Computed values

Q: What does r2SCAN+D3(BJ)-ATM give for a neutral In vacancy (site 2 of 2) in YSc5In2N8 [R3m] (48-atom cell) (remark: doubtful: the moment doesn't fit the electron count, so bands are partly filled on this k-mesh)?
A: The net spin moment of the cell is 1.625 μB and the largest spin moment on one atom is 0.236 μB.

Task: estimate the PBEsol+D3(BJ) result for Sb substituting for Ca in orthorhombic CaCl2 [Pnnm] (25% Sb).
Answer: net spin moment of the cell 1 μB and largest spin moment on one atom 0.346 μB

Q: What does PBEsol give for V<sub>O</sub><sup>0</sup> (3-fold site) in orthorhombic Ba<sub>2</sub>CoO<sub>4</sub> [Pnma, no. 62] (28-atom host supercell) (remark: not the ground state)?
A: The net spin moment of the cell is 18 μB and the largest spin moment on one atom is 2.695 μB.

Task: estimate the PBE result for N<sub>O</sub> (site 2 of 4) in orthorhombic BaO<sub>6</sub>SrTi<sub>2</sub> [Amm2, no. 38] (dopant: N, 8.33%).
Answer: net spin moment of the cell 1 μB

Task: estimate the WC result for In<sub>Mn</sub> (site 3 of 3) in monoclinic Cd<sub>2</sub>Mn<sub>3</sub>Te<sub>5</sub> [Cm, no. 8] (sublattice concentration 1/9) (remark: not the ground state).
Answer: net spin moment of the cell 39.1 μB and largest spin moment on one atom 4.721 μB

Q: What does PBE0 give for Cl<sub>Te</sub> in rhombohedral TeZn [R3m, no. 160] (biaxial ε<sub>∥</sub> = +2% on (111), 25% Cl) (remark: doubtful)?
A: The net spin moment of the cell is 0.250 μB and the largest spin moment on one atom is 0.030 μB.

Q: What does PBE give for Cr<sub>Cd</sub><sup>0</sup> in spinel CdCr<sub>2</sub>S<sub>4</sub> (28-atom host supercell)?
A: The net spin moment of the cell is 28 μB and the largest spin moment on one atom is 3.198 μB.

Task: estimate the LDA result for Sb<sub>Si</sub> in monoclinic LuO<sub>7</sub>ScSi<sub>2</sub> [C2, no. 5] (sublattice concentration 1/8).
Answer: net spin moment of the cell 1 μB and largest spin moment on one atom 0.214 μB

Task: estimate the WC result for Ta<sub>Zr</sub> in tetragonal O<sub>4</sub>SiZr [I-4m2, no. 119] (at a (001) biaxial strain of -3.6% (ordered structure's axes), site fraction 1/5).
Answer: net spin moment of the cell 0.999 μB and largest spin moment on one atom 0.417 μB

Task: estimate the r2SCAN result for Nb<sub>Ti</sub> in tetragonal LaNaO<sub>6</sub>Ti<sub>2</sub> [I-42m, no. 121] (dopant: Nb, 25%) (remark: doubtful).
Answer: net spin moment of the cell 0.250 μB and largest spin moment on one atom 0.064 μB

Task: estimate the LAK result for Pb<sub>Al</sub> (site 2 of 4) in monoclinic ordered AlAs<sub>0.875</sub>Sb<sub>0.125</sub> [C2, no. 5] (sublattice concentration 1/16).
Answer: net spin moment of the cell 1 μB and largest spin moment on one atom 0.126 μB

Task: estimate the r2SCAN+D3(BJ) result for O substituting for N (site 1 of 8) in GeSi5N8 [Pm] (12.5% O).
Answer: net spin moment of the cell 1 μB and largest spin moment on one atom 0.336 μB